Relaxed structures from a DFT study of Nb on Pd's site at the 1/2⟨110⟩ edge dislocation in Pd (Fm-3m)

They can include metastable forms and reference structures, such as a clean host or a free molecule. Learned potentials proposed many of the starting structures, and made any amorphous part.

The defect in the dipole's cell (NbPd743), relaxed in PBEsol with the first 504 atoms held:
744
Lattice="42.7653 0 0 0.0709 26.8455 2.3746 0 0 9.4982" pbc="T T T"
Pd 19.952 1.072 0.744
Pd 17.099 1.223 0.717
Pd 42.672 1.163 0.729
Pd 2.759 1.301 0.702
Pd 5.615 1.403 0.681
Pd 8.49 1.445 0.675
Pd 11.375 1.429 0.677
Pd 14.242 1.353 0.69
Pd 28.56 7.422 0.691
Pd 31.296 7.415 0.692
Pd 34.032 7.45 0.688
Pd 25.825 7.469 0.686
Pd 36.768 7.527 0.678
Pd 23.094 7.56 0.677
Pd 17.703 7.836 0.699
Pd 2.09 7.926 0.721
Pd 34.149 0.783 0.792
Pd 36.985 0.884 0.775
Pd 39.826 1.018 0.753
Pd 15.075 7.994 0.783
Pd 4.701 8.055 0.832
Pd 12.482 8.064 0.921
Pd 9.889 8.043 1.013
Pd 7.291 8.064 0.969
Pd 1.243 3.424 1.444
Pd 15.761 3.484 1.424
Pd 4.111 3.552 1.403
Pd 7.01 3.616 1.367
Pd 9.948 3.619 1.358
Pd 12.875 3.589 1.381
Pd 29.904 2.946 1.537
Pd 27.099 2.981 1.532
Pd 32.707 2.965 1.535
Pd 35.514 3.035 1.523
Pd 24.288 3.066 1.517
Pd 38.33 3.146 1.502
Pd 21.464 3.19 1.493
Pd 18.623 3.336 1.463
Pd 41.16 3.28 1.475
Pd 32.646 9.678 1.485
Pd 35.349 9.732 1.488
Pd 38.043 9.832 1.492
Pd 19.187 10.027 1.525
Pd 40.721 9.968 1.505
Pd 0.616 10.122 1.538
Pd 16.535 10.191 1.566
Pd 3.267 10.27 1.586
Pd 5.924 10.349 1.65
Pd 13.882 10.313 1.624
Pd 37.923 16.639 1.573
Pd 40.577 16.795 1.613
Pd 0.483 16.94 1.633
Pd 3.171 17.056 1.639
Pd 5.872 17.128 1.643
Pd 11.281 17.143 1.644
Pd 13.982 17.092 1.639
Pd 8.577 17.154 1.645
Pd 11.226 10.348 1.686
Pd 8.577 10.352 1.699
Pd 8.475 5.786 1.98
Pd 11.438 5.781 2
Pd 14.426 5.729 2.107
Pd 5.493 5.775 2.059
Pd 39.642 5.413 2.242
Pd 20.17 5.457 2.229
Pd 42.453 5.544 2.21
Pd 17.334 5.599 2.187
Pd 2.546 5.68 2.16
Pd 25.754 5.236 2.28
Pd 28.529 5.183 2.29
Pd 31.3 5.176 2.292
Pd 34.073 5.216 2.284
Pd 22.97 5.331 2.259
Pd 36.852 5.298 2.267
Pd 36.66 12.037 2.307
Pd 39.332 12.167 2.324
Pd 41.996 12.32 2.348
Pd 4.317 26.004 2.342
Pd 12.827 26.043 2.337
Pd 7.152 26.075 2.332
Pd 9.99 26.089 2.332
Pd 1.894 12.47 2.375
Pd 15.253 12.525 2.39
Pd 4.564 12.58 2.404
Pd 7.238 12.622 2.434
Pd 9.909 12.623 2.443
Pd 12.581 12.602 2.422
Pd 39.099 18.989 2.442
Pd 4.473 19.346 2.444
Pd 7.209 19.397 2.438
Pd 9.945 19.406 2.438
Pd 12.681 19.374 2.441
Pd 35.701 25.475 2.435
Pd 38.553 25.603 2.409
Pd 41.402 25.748 2.385
Pd 1.48 25.888 2.362
Pd 15.665 25.943 2.352
Pd 41.786 19.131 2.461
Pd 1.74 19.254 2.455
Pd 9.933 1.444 3.05
Pd 21.734 7.62 3.048
Pd 38.132 7.58 3.047
Pd 40.849 7.706 3.042
Pd 38.405 0.949 3.139
Pd 18.526 1.148 3.105
Pd 41.248 1.09 3.115
Pd 1.333 1.235 3.09
Pd 15.671 1.293 3.078
Pd 4.186 1.359 3.065
Pd 7.05 1.432 3.051
Pd 12.811 1.399 3.056
Pd 27.192 7.44 3.064
Pd 29.928 7.414 3.066
Pd 32.664 7.428 3.065
Pd 24.458 7.51 3.056
Pd 35.4 7.484 3.058
Pd 0.767 7.849 3.065
Pd 19.036 7.759 3.056
Pd 16.382 7.917 3.107
Pd 3.401 8 3.143
Pd 37.971 14.367 3.131
Pd 32.732 0.751 3.17
Pd 35.567 0.828 3.159
Pd 13.777 8.047 3.224
Pd 40.634 14.519 3.158
Pd 0.533 14.671 3.181
Pd 3.207 14.797 3.197
Pd 13.942 14.833 3.203
Pd 5.89 14.87 3.212
Pd 8.575 14.893 3.223
Pd 11.259 14.882 3.219
Pd 3.027 21.535 3.233
Pd 5.805 21.612 3.218
Pd 8.577 21.646 3.212
Pd 11.348 21.633 3.215
Pd 14.124 21.575 3.226
Pd 5.997 8.076 3.279
Pd 37.345 21.156 3.336
Pd 40.196 21.293 3.289
Pd 0.238 21.423 3.258
Pd 8.589 8.047 3.383
Pd 11.187 8.053 3.356
Pd 8.476 3.621 3.733
Pd 11.417 3.611 3.74
Pd 17.194 3.412 3.819
Pd 42.581 3.352 3.835
Pd 2.674 3.493 3.799
Pd 14.322 3.546 3.776
Pd 5.555 3.595 3.758
Pd 31.305 2.949 3.912
Pd 25.695 3.018 3.901
Pd 28.502 2.957 3.91
Pd 34.11 2.994 3.905
Pd 22.878 3.124 3.88
Pd 36.921 3.086 3.888
Pd 39.743 3.211 3.863
Pd 20.046 3.261 3.853
Pd 33.998 9.699 3.861
Pd 36.698 9.776 3.864
Pd 39.384 9.897 3.871
Pd 42.053 10.044 3.894
Pd 17.86 10.109 3.918
Pd 1.941 10.2 3.935
Pd 4.595 10.321 3.991
Pd 12.553 10.34 4.032
Pd 15.209 10.262 3.968
Pd 39.249 16.718 3.97
Pd 41.91 16.87 4
Pd 1.825 17.003 4.012
Pd 4.52 17.098 4.015
Pd 7.224 17.146 4.019
Pd 12.632 17.124 4.016
Pd 9.929 17.153 4.02
Pd 41.49 23.557 4.024
Pd 1.553 23.69 3.998
Pd 15.594 23.741 3.99
Pd 4.367 23.796 3.978
Pd 12.782 23.831 3.973
Pd 7.174 23.86 3.968
Pd 9.977 23.872 3.967
Pd 9.901 10.349 4.076
Pd 7.252 10.355 4.055
Pd 38.644 23.414 4.054
Pd 6.989 5.788 4.382
Pd 9.954 5.783 4.352
Pd 12.933 5.767 4.423
Pd 4.006 5.738 4.491
Pd 15.892 5.67 4.529
Pd 24.363 5.279 4.645
Pd 21.572 5.391 4.62
Pd 38.245 5.352 4.63
Pd 18.758 5.527 4.585
Pd 41.043 5.477 4.601
Pd 1.108 5.613 4.563
Pd 27.142 5.204 4.661
Pd 29.914 5.174 4.666
Pd 32.686 5.19 4.664
Pd 35.461 5.252 4.652
Pd 35.319 11.989 4.675
Pd 37.998 12.097 4.69
Pd 40.665 12.242 4.71
Pd 0.562 12.397 4.736
Pd 42.824 25.82 4.747
Pd 17.086 25.878 4.738
Pd 2.899 25.951 4.726
Pd 5.735 26.046 4.71
Pd 14.246 25.999 4.718
Pd 8.571 26.089 4.706
Pd 11.409 26.073 4.708
Pd 3.228 12.533 4.763
Pd 16.587 12.46 4.75
Pd 5.901 12.609 4.794
Pd 8.574 12.625 4.817
Pd 11.244 12.617 4.81
Pd 13.917 12.572 4.78
Pd 37.772 18.913 4.79
Pd 40.437 19.062 4.831
Pd 0.378 19.195 4.834
Pd 3.105 19.305 4.824
Pd 14.048 19.342 4.819
Pd 5.841 19.377 4.815
Pd 8.577 19.406 4.812
Pd 11.313 19.395 4.813
Pd 37.128 25.535 4.797
Pd 39.978 25.675 4.771
Pd 5.615 1.403 5.43
Pd 8.49 1.445 5.424
Pd 11.375 1.429 5.426
Pd 14.242 1.353 5.44
Pd 28.56 7.422 5.44
Pd 31.296 7.415 5.441
Pd 34.032 7.45 5.437
Pd 25.825 7.469 5.435
Pd 36.768 7.527 5.427
Pd 23.094 7.56 5.426
Pd 39.493 7.641 5.417
Pd 20.381 7.686 5.423
Pd 17.703 7.836 5.448
Pd 42.196 7.776 5.423
Pd 34.149 0.783 5.541
Pd 36.985 0.884 5.524
Pd 39.826 1.018 5.502
Pd 19.952 1.072 5.493
Pd 17.099 1.223 5.466
Pd 42.672 1.163 5.478
Pd 2.759 1.301 5.452
Pd 2.09 7.926 5.47
Pd 15.075 7.994 5.532
Pd 36.638 14.301 5.492
Pd 39.303 14.441 5.519
Pd 41.965 14.597 5.545
Pd 4.701 8.055 5.581
Pd 1.869 14.739 5.564
Pd 4.548 14.841 5.579
Pd 15.282 14.788 5.569
Pd 7.233 14.886 5.593
Pd 9.917 14.891 5.597
Pd 12.601 14.864 5.586
Pd 41.603 21.359 5.647
Pd 1.634 21.482 5.619
Pd 4.417 21.579 5.599
Pd 7.191 21.635 5.588
Pd 9.963 21.645 5.587
Pd 12.735 21.609 5.594
Pd 7.291 8.064 5.718
Pd 12.482 8.064 5.67
Pd 38.778 21.224 5.683
Pd 9.889 8.043 5.763
Pd 7.01 3.616 6.116
Pd 9.948 3.619 6.107
Pd 12.875 3.589 6.13
Pd 21.464 3.19 6.242
Pd 18.623 3.336 6.212
Pd 41.16 3.28 6.225
Pd 1.243 3.424 6.193
Pd 15.761 3.484 6.173
Pd 4.111 3.552 6.153
Pd 32.646 9.678 6.234
Pd 35.349 9.732 6.237
Pd 38.043 9.832 6.241
Pd 29.904 2.946 6.286
Pd 27.099 2.981 6.281
Pd 32.707 2.965 6.284
Pd 35.514 3.035 6.272
Pd 24.288 3.066 6.266
Pd 38.33 3.146 6.251
Pd 19.187 10.027 6.274
Pd 40.721 9.968 6.254
Pd 0.616 10.122 6.287
Pd 16.535 10.191 6.316
Pd 3.267 10.27 6.336
Pd 37.923 16.639 6.322
Pd 5.771 23.834 6.346
Pd 8.575 23.873 6.341
Pd 11.379 23.858 6.343
Pd 5.924 10.349 6.399
Pd 11.226 10.348 6.435
Pd 13.882 10.313 6.373
Pd 8.577 10.352 6.448
Pd 40.577 16.795 6.362
Pd 0.483 16.94 6.382
Pd 3.171 17.056 6.388
Pd 5.872 17.128 6.392
Pd 11.281 17.143 6.393
Pd 13.982 17.092 6.388
Pd 8.577 17.154 6.395
Pd 37.213 23.344 6.448
Pd 40.069 23.486 6.413
Pd 0.141 23.626 6.385
Pd 2.961 23.748 6.362
Pd 14.187 23.792 6.355
Pd 8.475 5.786 6.729
Pd 11.438 5.781 6.749
Pd 5.493 5.775 6.808
Pd 17.334 5.599 6.937
Pd 2.546 5.68 6.909
Pd 14.426 5.729 6.856
Pd 25.754 5.236 7.029
Pd 28.529 5.183 7.039
Pd 31.3 5.176 7.041
Pd 34.073 5.216 7.034
Pd 22.97 5.331 7.008
Pd 36.852 5.298 7.016
Pd 39.642 5.413 6.991
Pd 20.17 5.457 6.978
Pd 42.453 5.544 6.959
Pd 36.66 12.037 7.057
Pd 39.332 12.167 7.073
Pd 41.996 12.32 7.097
Pd 1.894 12.47 7.124
Pd 15.253 12.525 7.139
Pd 41.402 25.748 7.134
Pd 1.48 25.888 7.111
Pd 15.665 25.943 7.102
Pd 4.317 26.004 7.091
Pd 12.827 26.043 7.086
Pd 7.152 26.075 7.082
Pd 9.99 26.089 7.081
Pd 4.564 12.58 7.153
Pd 7.238 12.622 7.183
Pd 9.909 12.623 7.192
Pd 12.581 12.602 7.171
Pd 39.099 18.989 7.191
Pd 41.786 19.131 7.21
Pd 1.74 19.254 7.204
Pd 4.473 19.346 7.193
Pd 7.209 19.397 7.187
Pd 9.945 19.406 7.187
Pd 12.681 19.374 7.19
Pd 35.701 25.475 7.185
Pd 38.553 25.603 7.159
Pd 1.333 1.235 7.839
Pd 15.671 1.293 7.827
Pd 4.186 1.359 7.814
Pd 7.05 1.432 7.799
Pd 9.933 1.444 7.799
Pd 12.811 1.399 7.805
Pd 27.192 7.44 7.813
Pd 29.928 7.414 7.815
Pd 32.664 7.428 7.814
Pd 24.458 7.51 7.805
Pd 35.4 7.484 7.807
Pd 21.734 7.62 7.797
Pd 38.132 7.58 7.796
Pd 40.849 7.706 7.791
Pd 0.767 7.849 7.814
Pd 19.036 7.759 7.804
Pd 32.732 0.751 7.919
Pd 35.567 0.828 7.908
Pd 38.405 0.949 7.887
Pd 18.526 1.148 7.854
Pd 41.248 1.09 7.864
Pd 16.382 7.917 7.856
Pd 3.401 8 7.892
Pd 37.971 14.367 7.88
Pd 40.634 14.519 7.907
Pd 0.533 14.671 7.93
Pd 3.207 14.797 7.946
Pd 13.777 8.047 7.973
Pd 5.997 8.076 8.028
Pd 13.942 14.833 7.953
Pd 5.89 14.87 7.961
Pd 8.575 14.893 7.972
Pd 11.259 14.883 7.968
Pd 40.196 21.293 8.038
Pd 0.238 21.423 8.007
Pd 3.027 21.535 7.982
Pd 5.805 21.612 7.967
Pd 8.577 21.646 7.961
Pd 11.348 21.633 7.964
Pd 14.124 21.575 7.975
Pd 8.589 8.047 8.132
Pd 11.187 8.053 8.105
Pd 37.345 21.156 8.085
Pd 2.674 3.493 8.548
Pd 14.322 3.546 8.525
Pd 5.555 3.595 8.507
Pd 8.476 3.621 8.482
Pd 11.417 3.611 8.489
Pd 22.878 3.124 8.629
Pd 36.921 3.086 8.637
Pd 39.743 3.211 8.612
Pd 20.046 3.261 8.602
Pd 17.194 3.412 8.568
Pd 42.581 3.352 8.584
Pd 33.998 9.699 8.61
Pd 36.698 9.776 8.613
Pd 39.384 9.897 8.62
Pd 42.053 10.044 8.642
Pd 31.305 2.949 8.66
Pd 25.695 3.018 8.65
Pd 28.502 2.957 8.659
Pd 34.11 2.994 8.654
Pd 17.86 10.109 8.667
Pd 1.941 10.2 8.684
Pd 4.595 10.321 8.74
Pd 15.209 10.262 8.717
Pd 39.249 16.718 8.719
Pd 41.91 16.87 8.749
Pd 1.553 23.69 8.748
Pd 15.594 23.741 8.739
Pd 4.367 23.796 8.727
Pd 12.782 23.831 8.722
Pd 7.174 23.86 8.717
Pd 9.977 23.872 8.716
Pd 9.901 10.349 8.825
Pd 12.553 10.34 8.781
Pd 7.252 10.355 8.804
Pd 1.825 17.003 8.761
Pd 4.52 17.098 8.764
Pd 7.224 17.146 8.768
Pd 12.632 17.124 8.765
Pd 9.929 17.153 8.769
Pd 38.644 23.414 8.804
Pd 41.49 23.557 8.773
Pd 6.989 5.788 9.131
Pd 9.954 5.783 9.101
Pd 4.006 5.738 9.24
Pd 12.933 5.767 9.172
Pd 18.758 5.527 9.334
Pd 1.108 5.613 9.312
Pd 15.892 5.67 9.278
Pd 27.142 5.204 9.41
Pd 29.914 5.174 9.415
Pd 32.686 5.19 9.413
Pd 24.363 5.279 9.394
Pd 35.461 5.252 9.401
Pd 21.572 5.391 9.368
Pd 38.245 5.352 9.379
Pd 41.043 5.477 9.35
Pd 35.319 11.989 9.424
Pd 37.998 12.097 9.438
Pd 40.665 12.242 9.459
Pd 0.562 12.397 9.485
Pd 3.228 12.533 9.512
Pd 16.587 12.46 9.499
Pd 5.901 12.609 9.543
Pd 13.917 12.572 9.529
Pd 37.772 18.913 9.539
Pd 37.128 25.535 9.546
Pd 39.978 25.675 9.52
Pd 42.824 25.82 9.496
Pd 17.086 25.878 9.487
Pd 2.899 25.951 9.474
Pd 5.735 26.046 9.459
Pd 14.246 25.999 9.467
Pd 8.571 26.089 9.455
Pd 11.409 26.073 9.457
Pd 8.574 12.625 9.566
Pd 11.244 12.617 9.559
Pd 40.437 19.062 9.58
Pd 0.378 19.195 9.583
Pd 3.105 19.305 9.573
Pd 14.048 19.342 9.568
Pd 5.841 19.377 9.564
Pd 8.577 19.406 9.561
Pd 11.313 19.395 9.562
Pd 39.493 7.641 10.166
Pd 20.381 7.686 10.172
Pd 42.196 7.776 10.172
Pd 36.638 14.301 10.241
Pd 39.303 14.441 10.268
Pd 41.965 14.597 10.294
Pd 1.869 14.739 10.313
Pd 4.548 14.841 10.328
Pd 15.282 14.788 10.318
Pd 7.233 14.886 10.342
Pd 9.917 14.891 10.346
Pd 12.601 14.864 10.335
Pd 4.417 21.579 10.348
Pd 7.191 21.635 10.337
Pd 9.963 21.645 10.336
Pd 12.735 21.609 10.343
Pd 38.778 21.224 10.432
Pd 41.603 21.359 10.396
Pd 1.634 21.482 10.368
Pd 0.141 23.626 11.134
Pd 2.961 23.748 11.111
Pd 5.771 23.834 11.095
Pd 14.187 23.792 11.104
Pd 8.575 23.873 11.09
Pd 11.379 23.858 11.092
Pd 37.213 23.344 11.197
Pd 40.069 23.486 11.162
Pd 28.477 0.744 0.796
Pd 31.316 0.736 0.798
Pd 25.64 0.808 0.788
Pd 22.8 0.926 0.768
Pd 27.238 9.694 1.487
Pd 29.941 9.666 1.483
Pd 24.54 9.763 1.492
Pd 21.854 9.874 1.502
Pd 32.612 16.463 1.457
Pd 35.271 16.507 1.519
Pd 24.654 16.578 1.516
Pd 21.994 16.687 1.571
Pd 19.338 16.85 1.608
Pd 16.668 16.992 1.627
Pd 28.63 18.793 2.127
Pd 31.27 18.765 2.132
Pd 33.867 18.744 2.247
Nb 26.046 18.76 2.231
Pd 28.609 11.941 2.281
Pd 31.292 11.928 2.28
Pd 25.926 11.989 2.295
Pd 33.977 11.956 2.292
Pd 23.247 12.078 2.313
Pd 20.579 12.219 2.332
Pd 17.918 12.383 2.36
Pd 36.461 18.836 2.374
Pd 23.48 18.891 2.364
Pd 20.806 19.038 2.434
Pd 15.408 19.3 2.448
Pd 24.221 25.508 2.43
Pd 21.362 25.654 2.402
Pd 18.511 25.805 2.375
Pd 18.117 19.186 2.452
Pd 27.083 25.411 2.452
Pd 29.965 25.382 2.457
Pd 32.843 25.396 2.455
Pd 21.377 0.996 3.131
Pd 27.286 14.23 3.07
Pd 29.956 14.201 3.056
Pd 32.628 14.2 3.071
Pd 35.302 14.249 3.102
Pd 24.613 14.294 3.101
Pd 21.944 14.413 3.131
Pd 29.897 0.733 3.173
Pd 27.057 0.769 3.168
Pd 24.22 0.862 3.154
Pd 19.283 14.576 3.158
Pd 16.618 14.727 3.183
Pd 16.909 21.478 3.249
Pd 22.566 21.204 3.325
Pd 19.715 21.345 3.277
Pd 25.543 21.032 3.425
Pd 34.415 21.051 3.433
Pd 31.437 21.034 3.524
Pd 28.503 21.058 3.53
Pd 25.985 16.531 3.841
Pd 28.643 16.485 3.806
Pd 31.289 16.468 3.807
Pd 25.888 9.723 3.863
Pd 28.589 9.677 3.858
Pd 31.293 9.668 3.858
Pd 23.195 9.813 3.869
Pd 20.518 9.947 3.885
Pd 33.943 16.474 3.863
Pd 23.316 16.605 3.918
Pd 36.598 16.565 3.923
Pd 20.664 16.768 3.965
Pd 18.004 16.926 3.994
Pd 15.326 17.048 4.009
Pd 21.269 23.465 4.045
Pd 18.423 23.614 4.015
Pd 27.031 23.228 4.135
Pd 32.892 23.208 4.139
Pd 24.138 23.311 4.079
Pd 35.781 23.281 4.096
Pd 29.967 23.213 4.156
Pd 27.354 18.784 4.516
Pd 29.967 18.782 4.484
Pd 32.566 18.75 4.552
Pd 29.95 11.931 4.653
Pd 32.635 11.938 4.66
Pd 24.586 12.022 4.678
Pd 27.267 11.957 4.661
Pd 21.912 12.142 4.696
Pd 19.248 12.302 4.72
Pd 24.759 18.797 4.675
Pd 35.158 18.774 4.691
Pd 22.139 18.959 4.773
Pd 19.474 19.116 4.821
Pd 16.77 19.248 4.827
Pd 28.522 25.394 4.83
Pd 31.409 25.383 4.833
Pd 34.276 25.427 4.823
Pd 25.646 25.453 4.816
Pd 22.789 25.58 4.791
Pd 19.936 25.729 4.763
Pd 28.621 14.208 5.433
Pd 31.292 14.196 5.435
Pd 28.476 0.742 5.546
Pd 31.316 0.735 5.547
Pd 25.639 0.809 5.538
Pd 22.8 0.926 5.518
Pd 25.948 14.239 5.462
Pd 33.965 14.216 5.461
Pd 23.277 14.337 5.492
Pd 20.614 14.493 5.521
Pd 17.952 14.656 5.546
Pd 18.311 21.414 5.637
Pd 15.515 21.531 5.611
Pd 24.022 21.124 5.737
Pd 21.135 21.272 5.671
Pd 35.893 21.094 5.752
Pd 29.963 21.037 5.912
Pd 32.919 21.031 5.864
Pd 27.011 21.053 5.873
Pd 27.238 9.691 6.234
Pd 29.941 9.666 6.231
Pd 24.539 9.758 6.24
Pd 21.854 9.874 6.249
Pd 27.308 16.486 6.193
Pd 29.962 16.473 6.172
Pd 32.612 16.465 6.206
Pd 24.648 16.539 6.259
Pd 35.27 16.509 6.27
Pd 21.995 16.684 6.317
Pd 19.34 16.852 6.357
Pd 16.67 16.994 6.377
Pd 22.704 23.384 6.435
Pd 19.846 23.539 6.404
Pd 17.008 23.681 6.376
Pd 28.494 23.213 6.523
Pd 31.432 23.202 6.526
Pd 34.34 23.233 6.494
Pd 25.576 23.259 6.483
Pd 28.665 18.77 6.876
Pd 31.266 18.766 6.881
Pd 28.608 11.934 7.029
Pd 31.293 11.927 7.028
Pd 25.925 11.973 7.047
Pd 33.978 11.956 7.041
Pd 33.858 18.744 6.995
Pd 26.06 18.769 6.982
Pd 23.247 12.072 7.062
Pd 20.578 12.218 7.081
Pd 17.917 12.384 7.109
Pd 36.459 18.836 7.123
Pd 23.451 18.87 7.111
Pd 18.511 25.805 7.125
Pd 20.816 19.04 7.183
Pd 18.13 19.187 7.202
Pd 15.411 19.3 7.197
Pd 27.08 25.415 7.196
Pd 29.963 25.378 7.206
Pd 32.844 25.395 7.205
Pd 24.219 25.51 7.179
Pd 21.364 25.652 7.151
Pd 27.284 14.214 7.818
Pd 29.957 14.193 7.804
Pd 32.627 14.199 7.82
Pd 29.895 0.731 7.921
Pd 27.058 0.768 7.918
Pd 24.222 0.862 7.904
Pd 21.378 0.997 7.88
Pd 35.302 14.25 7.852
Pd 24.611 14.28 7.852
Pd 21.944 14.409 7.881
Pd 19.284 14.577 7.908
Pd 16.618 14.728 7.932
Pd 19.72 21.346 8.029
Pd 16.912 21.477 7.997
Pd 22.569 21.197 8.074
Pd 34.413 21.05 8.182
Pd 25.501 21.076 8.172
Pd 28.483 21.032 8.274
Pd 31.435 21.029 8.273
Pd 25.887 9.72 8.614
Pd 28.588 9.672 8.607
Pd 31.294 9.666 8.607
Pd 23.195 9.81 8.619
Pd 20.517 9.945 8.634
Pd 25.976 16.501 8.598
Pd 28.635 16.467 8.551
Pd 31.284 16.465 8.558
Pd 33.939 16.475 8.612
Pd 23.321 16.606 8.668
Pd 36.597 16.565 8.672
Pd 20.67 16.77 8.716
Pd 18.008 16.927 8.743
Pd 15.327 17.048 8.757
Pd 24.138 23.32 8.835
Pd 35.78 23.28 8.845
Pd 21.274 23.463 8.793
Pd 18.424 23.614 8.763
Pd 27.028 23.22 8.88
Pd 29.959 23.202 8.9
Pd 32.889 23.207 8.888
Pd 29.963 18.771 9.244
Pd 27.353 18.748 9.296
Pd 32.564 18.748 9.305
Pd 29.952 11.921 9.4
Pd 32.635 11.936 9.408
Pd 24.585 12.023 9.429
Pd 27.267 11.954 9.412
Pd 21.909 12.133 9.443
Pd 24.765 18.817 9.45
Pd 35.156 18.774 9.438
Pd 19.247 12.3 9.468
Pd 22.138 18.959 9.534
Pd 22.792 25.579 9.54
Pd 19.937 25.729 9.512
Pd 19.475 19.117 9.574
Pd 16.771 19.247 9.574
Pd 28.519 25.385 9.578
Pd 31.404 25.379 9.581
Pd 34.274 25.427 9.572
Pd 25.651 25.452 9.566
Pd 28.623 14.199 10.181
Pd 31.291 14.192 10.183
Pd 33.964 14.216 10.21
Pd 23.275 14.337 10.24
Pd 25.949 14.255 10.21
Pd 20.614 14.491 10.269
Pd 17.952 14.656 10.295
Pd 21.137 21.274 10.424
Pd 18.309 21.415 10.386
Pd 15.515 21.531 10.359
Pd 35.894 21.093 10.5
Pd 24.02 21.154 10.488
Pd 27.006 21.006 10.625
Pd 32.921 21.031 10.613
Pd 29.972 21.038 10.654
Pd 29.959 16.473 10.923
Pd 27.304 16.513 10.955
Pd 17.007 23.681 11.124
Pd 34.339 23.233 11.242
Pd 25.591 23.253 11.238
Pd 22.699 23.393 11.189
Pd 19.844 23.54 11.152
Pd 28.492 23.208 11.272
Pd 31.429 23.204 11.274
